First-principles data

According to PET-OMAD-S (machine-learned potential), Se(Te) (site 4 of 4) in HfSnTe4 (Cmc21) (1 in every 24 substituted) (remark: doubtful: it includes the strain energy of another functional's geometry) has a ΔE_sub of -0.42 eV.

According to PBEsol, Pb(Ga) in Zn3GaO4 (I-42m) (1 in every 4 substituted) has a ΔE_sub of 1.50 eV.

According to PBEsol+DMFT, a neutral Zr vacancy in HfZrVS6 (R3) (36-atom cell) has a maximum dynamically screened moment of a d shell in the paramagnetic state of 0.114 μB and an instantaneous d-shell moment (maximum over sites) of 1.723 μB.

At the WC level, Nb substituting for Ta (4-fold site) in Ta3Si (P1) (1 in 24) shows an electronic DOS in a window of about ±0.4 eV centered on the Fermi energy of 0.675 states/eV per atom.